Simulation summary

| crystal | space group | case | functional | formation energy from the elements [eV per atom] |
|---|---|---|---|---|
| SmPd2Ge | Pnma | - | r2SCAN | -0.9 |
| Sb3AsO6 | P21 | - | PBE | -1.3 |
| CrOF | Pmn21 | - | PBE | -2.2 |
| LaSeI | R-3m | - | PBE | -1.8 |
| Ca3La2Pb3 intermetallic | P63/mcm | - | r2SCAN | -0.7 |
| EuRbAs2O7 | R3 | - | r2SCAN | -2.0 |
| lutetium tin telluride Lu2SnTe4 | P2/c | - | r2SCAN+rVV10 | -1.2 |
| Rb2PtI6 | Fm-3m | - | r2SCAN+rVV10 | -0.9 |
| carrollite (Co2CuS4) | - | - | r2SCAN+rVV10 | -0.5 |
| Rb2GeSe3 | C2/m | - | r2SCAN+rVV10 | -1.0 |
| ReIr intermetallic | Pmma | NM calculation | r2SCAN | -0.3 |
| AlCsGeO4 | P31c | - | PBE | -2.2 |